Computed values

Compound & Symmetry & Case & Method & Remark & Result \\
\hline
In5GaTe4Se2 & P3m1 & neutral Se vacancy (next to 6 In), 36-atom cell, from the pure elements & HSE06 hybrid DFT & doubtful: it includes the strain energy of another functional's geometry & ΔEf 1.09 eV \\
InAlBP3 & Pmn2_1, No. 31 & (100) surface, d_slab = 11.1 Å & HISS & - & valence band maximum below the vacuum level 5.98 eV \\
Cs2ZnSnTe4 & I-42m, No. 121 & (100) surface, d_slab = 18.0 Å & DFT (PBEsol) & - & E_vac − E_CBM 4.09 eV \\
ordered AlAs0.6Sb0.4 & R3m, No. 160 & - & HISS+SOC & - & average electron effective mass 0.33 mₑ \\
MnGaSi & I4/mmm, No. 139 & (110) surface, d_slab = 8.3 Å & PET-OMat-S (machine-learned potential) & - & surface energy γ 1.53 J m-2 \\
Rb2MgZn2Se4 & C2/m, No. 12 & Cu_Mg center, substituted fraction x = 1/4 & r2SCAN meta-GGA & - & total magnetization of the cell 1 μ_B; highest spin magnetic moment among all atomic sites 0.359 μ_B \\
HfNi4P2 & P4_2/mnm, No. 136 & (001) surface, d_slab = 3.5 Å & DFT (PBEsol) & - & average DOS within approximately ±0.2 eV of the Fermi level 0.949 states/eV per atom \\
BaHfAs2 & P6_3/mmc, No. 194 & Hf_i^0 center, relative to the pure elements, supercell of 32 atoms & HSE06 hybrid DFT & doubtful: it includes the strain energy of another functional's geometry & ΔEf 2.04 eV \\